The F-F pair (Fᵢ–F(C)) in 4H-carborundum (space group P6₃mc) was studied in HSE06 (remark: shallow levels aren't counted), where its highest stable charge state equals 2 e and its lower limit of the stable charge-state range equals 0 e.

The Sn vacancy (VSn) in Sn₃GeO₈ (space group Immm) (site 4f at 0.25 0.5 0) was studied in r2SCAN with HSE06 band edges (remark: further charges may be stable), where its number of unpaired electrons (q = +1) equals 1, its number of unpaired electrons (q = 0) equals 0.00, its number of unpaired electrons (q = -1) equals 1, its number of unpaired electrons (q = -2) equals 2, its number of unpaired electrons (q = -3) equals 1 and its number of unpaired electrons (q = -4) equals 0.00.